r2SCAN gives a neutral Rb vacancy in CsRbTe [P4/nmm] (24-atom cell) a net spin moment of the cell of 1 μB and a largest spin moment on one atom of 0.170 μB.

r2SCAN+rVV10 predicts that the neutral point defect Li_i in Cu2MnSiSe4 [I-42m, tetragonal] (32-atom simulation cell) has a net spin moment of the cell of 19.07 μB and a largest spin moment on one atom of 4.315 μB.